Compound	Symmetry	System	Method	Volume [Å³/atom]
ScCuTi2O6	I-42m	-	optB88-vdW	11
IrAgCdSn	P21	+0.8% (100) biaxial strain	DFT-PBE	19